First-principles data

Q: What does HSE06-D3(BJ)//r²SCAN+rVV10 give for the etch step (*O)SiF3 + CH3F(g) → *OCH3 + SiF4(g) (CH3F breaking the last Si-O back bond; once the site has reacted with 2 HF) on amorphous SiO2 surface with 4.1 fluorine atoms per square nanometer (Si site with initial Si-F bond lengths of 1.56, 1.57 and 1.57 Å and Si-O of 1.60 Å, cleavage of the 1.60 Å bond, 1.45 nm² surface cell) (remark: one edge is a state of the slab's back; one patch of a glass that a learned potential made; one site of one small amorphous model; the surface is metastable, as it has a lower form)?
A: The vacuum-referenced energy of the slab's lowest unoccupied state after reaction and desorption of any volatile product is -1.92 eV.